When CsNO3 [Pmmn, orthorhombic] is calculated with the Bethe-Salpeter equation for an X-ray absorption spectrum (on r²SCAN's bands), the cross-section at the first peak of the N K edge by the Bethe-Salpeter equation is 7.09 Mb.
When NOBr [P2_1/c, monoclinic] is calculated with the Bethe-Salpeter equation for an X-ray absorption spectrum (on r²SCAN's bands), the cross-section at the first peak of the N K edge by the Bethe-Salpeter equation is 13.72 Mb.
When Ga2AlN3 (gallium aluminum nitride) [Cmc2_1, orthorhombic] is calculated with the Bethe-Salpeter equation for an X-ray absorption spectrum (on r²SCAN's bands), the cross-section at the first peak of the N K edge by the Bethe-Salpeter equation is 3.13 Mb.
We ran the Bethe-Salpeter equation for an X-ray absorption spectrum (on r²SCAN's bands) on GaCdON [Pca2_1, orthorhombic] and found that its cross-section at the first peak of the N K edge by the Bethe-Salpeter equation is 0.95 Mb.